Calculations on CrTi₂N₃ (Immm) (ε_biax = -0.8% in the (001) plane) with DFT-PBEsol yield a longest distance from Cr to its first shell of neighbours of 2.072 Å and a strain normal to the (001) plane of 0.600 %.

Calculations on Cr₂F₅ (chromium(II,III) fluoride) (C2/c) ([010] axis strained uniaxially by -1.5%) with DFT-PBE yield a longest distance from Cr to its first shell of neighbours of 1.987 Å and a mean transverse strain of 0.038 %.

With DFT-PBE, we obtain for CrReO₄ (Immm) ([001] axis strained uniaxially by +1.5%) a longest distance from Cr to its first shell of neighbours of 2.143 Å and a mean transverse strain of -0.222 %.

Calculations on SnCrCuS₄ (Imma) with DFT-PBEsol yield a longest distance from Cr to its first shell of neighbours of 2.411 Å.